Calculated properties

[hybrid DFT (HSE06)] ordered Cs14Hg0.5Zn3.5P7 (R3): theoretical band gap = 1.47 eV
[hybrid DFT (HSE06)] SrCdSn2O6 (P-1): theoretical band gap = 3.32 eV
[DFT (r2SCAN)] Ni2SrGe (Pmmn): theoretical band gap = 0.00 eV
[hybrid DFT (HSE06)] AlGaMgO4 (Imma): theoretical band gap = 5.29 eV
[DFT (r2SCAN)] Ir4Sb9As3 (R3): theoretical band gap = 0.23 eV
[DFT (LDA)] Mg5In2Ga (I4/mcm): theoretical band gap = 0.00 eV
[DFT (r2SCAN)] CdGaAsS (Pmm2): theoretical band gap = 0.85 eV
[hybrid DFT (HSE06)] Al12Os3Ru (Amm2): theoretical band gap = 0.73 eV
[GW (G0W0@r2SCAN)] BeSiAs2 (P-4m2), start: r²SCAN: theoretical band gap = 1.63 eV
[hybrid DFT (HSE06)] GeO2 (Pbcn): theoretical band gap = 4.10 eV; vs experiment: GeO2 (amorphous): optical gap = 5.63 eV
[r2SCAN+U+rVV10] WVCl6 (P-31m): theoretical band gap = 1.04 eV
[hybrid DFT (HSE06)] wurtzstannite SnZnCu2S4: theoretical band gap = 1.34 eV